DFT results

At the LAK on r2SCAN geometries level, a Zn atom (bonded to 4 O; 3.82 Å from the defect) at an O vacancy (charge 0; the missing O was bonded to 1 In and 2 Zn; nearest metals Zn at 1.9 Å, In at 1.9 Å, Zn at 2.3 Å, Ga at 2.8 Å and Ga at 3.0 Å) in glassy InGaZnO₄ (remark: such values missed their lab check; a learned potential made the glass) shows a quadrupole coupling C_Q of ⁶⁷Zn of 22.0 MHz. At the r2SCAN+rVV10 level, the reaction O-H* + O-AlCl2* → (O)2AlCl* + HCl (later ligand exchange; following O-H* + AlCl3 → O-AlCl2* + HCl; the grafted Al is bonded to one O and one OH of the surface) on amorphous SiO2 with 4.1 OH per nm² (1.45 nm² cell) (remark: one patch of a glass that a learned potential made) shows a H-Cl distance at the transition state (a bond that the reaction forms) of 1.30 Å, a O-H distance at the transition state (a bond that the reaction breaks) of 2.29 Å, a Al-Cl distance at the transition state (a bond that the reaction breaks) of 2.36 Å and a lower bound on the transition state's imaginary frequency of 444 cm-1. At the RPBE ΔSCF on r2SCAN+rVV10 geometries level, a C atom (in CO; bonded to O, and to Ru of the surface) of the adsorbed product of the step Ni(CO)4 → Ni(CO)3* + CO* on adsorbate-free Ru (0001) facet (coverage 0.99 per nm²) (remark: not checked against measurements; the product may have lower forms) shows a core-level C 1s binding-energy shift (relative to C bonded to O and Ni in gaseous Ni(CO)4, after adding the adsorbate-free surface's work function) of -3.38 eV. At the PBEsol on HSE06 geometries level, v(O) in hafnium oxide HfO₂ in Pca2₁, #29 (charge +1, spin 1/2, on the O site with 3 Hf at a mean 2.10 Å, about C1 symmetry, nucleus: Hf with 6 O at 2.01 to 2.22 Å, 3.95 Å from the atom with the most spin) (remark: hardly checked against measurements for such a metal; the electron may be partly the host's own; the orbital term is left out, and may be large; the isotropic part lacks core polarization) shows an isotropic ¹⁷⁷Hf hyperfine coupling a of 60.2 MHz and an axial ¹⁷⁷Hf hyperfine coupling b (A∥ = a + 2b) of 7.70 MHz. At the rev-vdW-DF2 level, the bond scission of adsorbed Al(CH₃)₂Br that gives Al(CH₃)₂* and Br* on molybdenum (111) (remark: this method missed its lab check) shows an activation barrier from the adsorbed reactant of 0.19 eV and an energy of the transition state relative to the gas-phase reactant of -3.18 eV.